DFT results

crystal	symmetry	case	functional	remark	electron effective mass m* [m₀]	observed
zincblende zinc(II) sulfide	-	+1.6% biaxial strain parallel to (001)	PBE	-	0.18	unstrained ZnS (zincblende, F-43m): electron mass = 0.34 m_e (average mass at zone centre)
Cs2NaYBr6	Fm-3m	on the lattice of Cs2NaYCl6	LDA	-	0.81	-
BeCdZnTe3	P3m1	-	PBEsol	-	0.11	-
3C-SiC	F-43m	+3% biaxial strain in the (110) plane	GFN1-xTB (tight binding)	-	0.44	unstrained SiC (3C, F-43m): electron mass = 0.32 m_e (conductivity)
BeWO4	F-43m	-	optB86b-vdW	-	2.77	-
Li8SSe3	Pm-3m	-	PBEsol	-	0.37	-
GaN3Sc2	I4/mmm	-	PBEsol	-	0.24	-
Li3Sb (trilithium antimonide)	Fm-3m	sheared by +1.8% between the [001] and [110] axes	PBEsol+D3	doubtful: differences from other cells or methods may come from unequal k-meshes, smearings or other settings	0.35	-
CsAu (caesium auride)	Pm-3m	uniaxially strained by -1.2% along [001]	PBE	doubtful	0.23	-
1T-tin(IV) sulfide	-	-	optB86b-vdW	-	0.40	-
antiperovskite Ca3NSb	-	-3% biaxial strain parallel to (111)	revPBE+D3(BJ)	doubtful: the gap is so narrow that the bands may be inverted	0.12	-
wurtzite cadmium(II) sulfide	P63mc	at 4 gigapascals	PBE	-	0.14	CdS (wurtzite, P63mc) at ambient pressure: electron mass = 0.21 m_e (300 K)
zinc-blende GaP	F-43m	-	AM05	-	0.31	electron mass = 0.25 m_e (n-type, cyclotron mass, B along [100], pulsed-field cyclotron resonance)
rocksalt strontium sulphide	-	+2.4% biaxial strain parallel to (001)	PBEsol	doubtful	0.42	-
AlBAs2	P-4m2	+2% biaxial strain in the (001) plane, other dimensions held	PBEsol	doubtful	0.21	-
alpha-GeTe	R3m	-2% biaxial strain in the (0001) plane	PBE	-	0.44	-
Li4SSe	R-3m	SL with (m, n) = (1, 1)	r2SCAN	-	0.39	-
zinc-blende BP	F-43m	-1.2% biaxial strain in the (001) plane	PBEsol	-	0.31	unstrained BP (zincblende, F-43m): electron mass = 0.67 m_e (300 K)
GaGeHSr	P3m1	-	LAK	doubtful	0.27	-
chalcopyrite copper gallium ditelluride	-	-	LDA	-	0.04	-
NaNbS2	P63/mmc	-	PBEsol	-	0.54	-
CdTe (cadmium(II) telluride)	-	-1.5% biaxial strain parallel to (110)	AM05+SOC	-	0.05	unstrained CdTe (F-43m): electron mass = 0.095 m_e
GaN2Y	P3m1	-0.75% biaxial strain parallel to (11-20)	LDA	-	0.15	-
InI	Cmcm	at 3 GPa	GLLB-SC	-	0.18	-